ordered CdSn0.75Ge0.25As2 (space group C2)
functional: MS-PBEl
energy of mixing ΔE_mix (reference states: CdSnAs2 and CdGeAs2, both in space group I-42d): 5.110 meV/atom

Cd2SnGeAs4 (space group C2)
functional: DFT (r2SCAN)
energy of mixing ΔE_mix (reference states: CdSnAs2 and CdGeAs2, both in space group I-42d): 3.384 meV/atom